Simulation summary

Sn2AlNb5 [I4/mcm] by DFT-r2SCAN => mean Bader charge on niobium atoms 0.46 e, mean Bader charge on aluminum atoms -0.31 e, mean Bader charge on tin atoms -1.00 e
Ga3Ca2 [Fdd2] by DFT-r2SCAN => DOS at the Fermi level 0.36 per eV per atom
Al10Si2O19 [Pm] by DFT-r2SCAN => modulus of rigidity (G) 69.4 GPa, Young modulus 176 GPa, Poisson coefficient 0.27, theoretical density 3.02 g/cm^3, modulus of hydrostatic compression 115 GPa, universal anisotropy 1.1; vs measured: Al5SiO9.5 (alloy, mullite, Pbam): density 3.11 g/cm³ (single crystal, 298 K), bulk modulus 169.4 GPa (single crystal, 298 K, derived from single-crystal elastic constants, Brillouin spectroscopy)
RhCa3Ba [Imm2] by DFT-r2SCAN => DOS at the Fermi level 0.58 per eV per atom